aqueous Si–Si hydrolysis of the silicon model cluster Si(SiH3)2(OH)–SiH3, no further explicit waters, etchant at 1 mol/L, direct path with no adduct
functional: LC-ωPBE-D3(BJ)/SMD//B3LYP-D4
remark: this method missed its lab check
Gibbs free energy of activation ΔG‡ at 25 °C for the greatest climb from the reactants or any previously reached minimum: 162.3 kJ/mol
log10 of the Eyring rate constant per bond (s⁻¹) in pure water at 25 °C: -15.6

breaking of the Si-O bond in a cluster model of SiO2, Si(OSiH3)(OH)2-OSiH3, on reaction with HCl in the aqueous phase, extra explicit H2O: 3, etchant: 1 mol/L, preassociated, mechanism: associative
functional: r2SCAN-D4/SMD//B3LYP-D4
remark: this method missed its lab check
Gibbs free energy of activation ΔG‡ at 25 °C for the greatest climb from the reactants or any previously reached minimum: 94.5 kJ/mol
log10 of the reaction rate per bond in 1/s from the Eyring equation at 25 °C with the preassociated etchant complex at 1 M: -3.8

oxidation by aqueous H2O2 of the Si–H bond in SiGe modeled as a SiH(GeH3)2–H cluster, 1 M etchant, +3 explicit H2O, multi-step oxidation
functional: ωB97M-V/C-PCM//B3LYP-D4
remark: this method missed its lab check
Gibbs free energy of activation ΔG‡ at 25 °C for the greatest climb from the reactants or any previously reached minimum: 146.8 kJ/mol
log₁₀(k_TST/s⁻¹) per bond (25 °C, [etchant] = 1 M): -12.9

breaking of the Ga-As bond in a cluster model of GaAs, GaCl2(H2O)-AsH2, on reaction with HCl in the aqueous phase, 3 additional explicit water molecules, 1 M preassociated etchant, incoming ligand binds to the metal first
functional: LC-ωPBE-D3(BJ)/SMD//B3LYP-D4
remark: this method missed its lab check; the metal has fewer neighbors than in many solids, so may react far more easily than its film; the metal may hold too few waters; ωB97M-V's barriers on metals are below measured ones
Gibbs free energy of activation ΔG‡ at 25 °C for the greatest climb from the reactants or any previously reached minimum: 46.4 kJ/mol
log10 of the reaction rate per bond in 1/s from the Eyring equation at 25 °C with the preassociated etchant complex at 1 M: 4.7

the aqueous cleavage of the Si-O bond of Si(CH2NH2)(OH)2-OSiH3 (a cluster model of a low-k film or a silane's monolayer) by water, 3 further explicit waters, in pure water, associative path
functional: r2SCAN-D4/SMD//B3LYP-D4
remark: this method missed its lab check
Gibbs free energy of activation ΔG‡ at 25 °C for the greatest climb from the reactants or any previously reached minimum: 52.5 kJ/mol
log10 of the Eyring rate constant per bond (s⁻¹) in pure water at 25 °C: 3.6

ethylenediamine-assisted reaction Si(OH)3-OSi(OH)3 + H2O (aq, Si-O cleavage, SiO2 cluster model), 1 M etchant, 3 more waters treated explicitly, associative channel, distinct from the lowest-lying path found
functional: ωB97M-V/C-PCM//B3LYP-D4
remark: this method missed its lab check
Gibbs free energy of activation ΔG‡ at 25 °C for the greatest climb from the reactants or any previously reached minimum: 51.1 kJ/mol

hydrolysis of the W–O bond in the WO3 cluster model WO2(OH)-OWO2OH by H2O in aqueous solution, hydrolysis in pure H₂O, 3 explicit waters in addition to the reactants
functional: LC-ωPBE-D3(BJ)/SMD//B3LYP-D4
remark: this method missed its lab check; the metal has fewer neighbors than in many solids, so may react far more easily than its film; the metal may hold too few waters; ωB97M-V's barriers on metals are below measured ones; forms with a further bridge, which can be much lower, were left out
Gibbs free energy of activation ΔG‡ at 25 °C for the greatest climb from the reactants or any previously reached minimum: 50.2 kJ/mol
log10 of the Eyring rate constant per bond (s⁻¹) in pure water at 25 °C: 4.0

splitting of the germanium model compound Ge(GeH3)(OH)2-GeH3 at the Ge-Ge bond by the HF2⁻ anion in water, explicit solvation by 3 further H2O, 1 mol dm⁻³ etchant, by an associative mechanism
functional: r2SCAN-D4/SMD//B3LYP-D4
remark: this method missed its lab check; a lower path may exist; ωB97M-V's barriers for Ge and SiGe are far above those from measured etch rates
Gibbs free energy of activation ΔG‡ at 25 °C for the greatest climb from the reactants or any previously reached minimum: 125.0 kJ/mol
log₁₀(k_TST/s⁻¹) per bond (25 °C, [etchant] = 1 M): -9.1

Ge–H bond cleavage in the germanium cluster model GeH(GeH3)2-H by OH⁻ in aqueous solution, explicit solvation by 2 further H2O, 1 mol dm⁻³ etchant, by an associative mechanism
functional: LC-ωPBE-D3(BJ)/SMD//B3LYP-D4
remark: this method missed its lab check; rough, as its top isn't a saddle; ωB97M-V's barriers for Ge and SiGe are far above those from measured etch rates
Gibbs free energy of activation ΔG‡ at 25 °C for the greatest climb from the reactants or any previously reached minimum: 116.7 kJ/mol
log₁₀(k_TST/s⁻¹) per bond (25 °C, [etchant] = 1 M): -7.7

oxidation of the Ge–Sn linkage in the GeSn model compound Ge(OH)3–SnH3 with AcOOH in H2O, 1 M etchant, +3 explicit H2O, multi-step oxidation
functional: ωB97M-V/SMD//B3LYP-D4
remark: this method missed its lab check; B3LYP-D4 and ωB97M-V disagree, so the saddle may be misplaced
Gibbs free energy of activation ΔG‡ at 25 °C for the greatest climb from the reactants or any previously reached minimum: 98.1 kJ/mol
log₁₀(k_TST/s⁻¹) per bond (25 °C, [etchant] = 1 M): -4.4
log_10 of the per-bond second-order Eyring rate constant (M⁻¹ s⁻¹) at 25 °C in the dilute limit: -4.4

Si(NH2)2(OH)-NHSiH3 + H3PO4 reaction in water (Si–N bond breaking, silicon nitride cluster model), explicit solvation by 3 further H2O, 1 mol dm⁻³ etchant, by an associative mechanism
functional: ωB97M-V/SMD//B3LYP-D4
remark: this method missed its lab check; probably overstates the barrier, as another protonated group would leave first; ωB97M-V's Si-N barriers are far below those from measured etch rates
Gibbs free energy barrier at 25 °C (largest rise from the reactants or any preceding minimum, including off-path minima): 55.7 kJ/mol
log₁₀(k_TST/s⁻¹) per bond (25 °C, [etchant] = 1 M): 3.0

acidic hydrolysis of the Si-Si bond of Si(SiH3)(OH)2-SiH3 (Si cluster model) by H3O⁺(aq), 1 M etchant, 3 more waters treated explicitly, associative channel, distinct from the lowest-lying path found
functional: r2SCAN-D4/SMD//B3LYP-D4
remark: this method missed its lab check; probably too high, as the hydronium must stay beside the bond
Gibbs free energy of activation ΔG‡ at 25 °C for the greatest climb from the reactants or any previously reached minimum: 140.6 kJ/mol

the aqueous cleavage of the Si-Br bond of SiH(SiH3)2-Br (a cluster model of silicon after a halogen's etch) by water, 3 further explicit waters, in pure water, associative path
functional: ωB97M-V/SMD//B3LYP-D4
remark: this method missed its lab check; rough, as its top isn't a saddle
Gibbs free energy of activation ΔG‡ at 25 °C for the greatest climb from the reactants or any previously reached minimum: 22.8 kJ/mol
log10 of the Eyring rate constant per bond (s⁻¹) in pure water at 25 °C: 8.8

Si(NH2)2F-NHSiH3 + HF reaction in water (Si–N bond breaking, silicon nitride cluster model), no further explicit waters, etchant at 1 mol/L, associative path
functional: ωB97M-V/C-PCM//B3LYP-D4
remark: this method missed its lab check; probably overstates the barrier, as another protonated group would leave first; ωB97M-V's Si-N barriers are far below those from measured etch rates
Gibbs free energy barrier at 25 °C (largest rise from the reactants or any preceding minimum, including off-path minima): 126.4 kJ/mol
log₁₀(k_TST/s⁻¹) per bond (25 °C, [etchant] = 1 M): -9.4

aqueous cleavage of the Si-O bond of SiF2-O in the ring SiF2O(SiH2O)3 (a cluster model of SiO2) by F⁻, explicit solvation by 3 further H2O, 1 mol dm⁻³ etchant, by an associative mechanism
functional: PBE0-D3(BJ)/SMD//B3LYP-D4
remark: this method missed its lab check
Gibbs free energy of activation ΔG‡ at 25 °C for the greatest climb from the reactants or any previously reached minimum: 48.3 kJ/mol
log₁₀(k_TST/s⁻¹) per bond (25 °C, [etchant] = 1 M): 4.3

aqueous Si-Br bond breaking on post-halogen-etch Si (SiH2(SiH3)-Br cluster) with HF as the attacking species, 3 additional explicit water molecules, 1 M etchant, direct pathway without an adduct, not the lowest path found
functional: r2SCAN-D4/SMD//B3LYP-D4
remark: this method missed its lab check
Gibbs free energy of activation ΔG‡ at 25 °C for the greatest climb from the reactants or any previously reached minimum: 30.4 kJ/mol

aqueous Si–Si hydrolysis of the silicon model cluster Si(SiH3)3–SiH3, microsolvated by 3 additional waters, in pure water, direct adduct-free channel, not the lowest channel located
functional: PBE0-D3(BJ)/SMD//B3LYP-D4
remark: this method missed its lab check
Gibbs free energy of activation ΔG‡ at 25 °C for the greatest climb from the reactants or any previously reached minimum: 151.8 kJ/mol

Si–O bond cleavage in Si(OSiH3)2F-OSiH3 (SiO2 cluster model) by HF with H3PO4 in aqueous solution, extra explicit H2O: 3, etchant: 1 mol/L, preassociated, mechanism: associative
functional: PBE0-D3(BJ)/SMD//B3LYP-D4
remark: this method missed its lab check
Gibbs free energy of activation ΔG‡ at 25 °C for the greatest climb from the reactants or any previously reached minimum: 64.4 kJ/mol
log10 of the reaction rate per bond in 1/s from the Eyring equation at 25 °C with the preassociated etchant complex at 1 M: 1.5

Si-C bond breaking by acid hydrolysis (H3O⁺, aqueous) in the SiF3-CH3 cluster model of a low-dielectric-constant organosilicate, explicit solvation by 6 further H2O, 1 mol dm⁻³ etchant, by an associative mechanism
functional: ωB97M-V/C-PCM//B3LYP-D4
remark: this method missed its lab check; probably too high, as the hydronium must stay beside the bond
Gibbs free energy of activation ΔG‡ at 25 °C for the greatest climb from the reactants or any previously reached minimum: 169.2 kJ/mol
log₁₀(k_TST/s⁻¹) per bond (25 °C, [etchant] = 1 M): -16.9

aqueous Si–Br bond breaking by H2O with HF as promoter in Si(SiH3)3–Br (cluster model for Si following halogen-based etching), 3 additional explicit water molecules, 1 M etchant, direct pathway without an adduct, not the lowest path found
functional: ωB97M-V/C-PCM//B3LYP-D4
remark: this method missed its lab check
Gibbs free energy of activation ΔG‡ at 25 °C for the greatest climb from the reactants or any previously reached minimum: 50.5 kJ/mol

Si–O bond cleavage in Si(OH)3-OH via acid hydrolysis with H3O⁺ in water, 1 M etchant, 3 more waters treated explicitly, associative channel, distinct from the lowest-lying path found
functional: PBE0-D3(BJ)/SMD//B3LYP-D4
remark: this method missed its lab check; probably too high, as the hydronium must stay beside the bond
Gibbs free energy of activation ΔG‡ at 25 °C for the greatest climb from the reactants or any previously reached minimum: 72.3 kJ/mol

breaking of the In-N bond in a cluster model of InN, In(OH)F(H2O)-NHIn(OH)2(H2O), on reaction with HF2⁻ in the aqueous phase, microsolvated by 3 extra waters, 1 mol/L etchant, metal binds the entering ligand first
functional: ωB97M-V/SMD//B3LYP-D4
remark: this method missed its lab check; the metal has fewer neighbors than in many solids, so may react far more easily than its film; the metal may hold too few waters; ωB97M-V's barriers on metals are below measured ones; forms with a further bridge, which can be much lower, were left out
Gibbs free energy of activation ΔG‡ at 25 °C for the greatest climb from the reactants or any previously reached minimum: 71.2 kJ/mol
log₁₀(k_TST/s⁻¹) per bond (25 °C, [etchant] = 1 M): 0.3

Si–Si bond cleavage in Si(GeH3)(SiH3)(OH)-SiH3 (SiGe cluster model) by H2O in aqueous solution, extra explicit H2O: 3, medium: pure water, mechanism: direct with no adduct
functional: ωB97M-V/SMD//B3LYP-D4
remark: this method missed its lab check
Gibbs free energy of activation ΔG‡ at 25 °C for the greatest climb from the reactants or any previously reached minimum: 108.0 kJ/mol
log10 of the Eyring rate constant per bond (s⁻¹) in pure water at 25 °C: -6.1

the aqueous cleavage of the Nb-N bond of NbO(OH)2-NHNbO(OH)2 (a cluster model of the oxidised surface of a nitride of Nb) by H2O2 (keeping its O-O bond), 3 further explicit waters, etchant at 1 mol/L, a path on which the metal first binds the new group
functional: PBE0-D3(BJ)/SMD//B3LYP-D4
remark: this method missed its lab check; rough, as its top isn't a saddle; the metal has fewer neighbors than in many solids, so may react far more easily than its film; the metal may hold too few waters; ωB97M-V's barriers on metals are below measured ones; forms with a further bridge, which can be much lower, were left out
Gibbs free energy barrier at 25 °C (largest rise from the reactants or any preceding minimum, including off-path minima): 30.6 kJ/mol
log₁₀(k_TST/s⁻¹) per bond (25 °C, [etchant] = 1 M): 7.4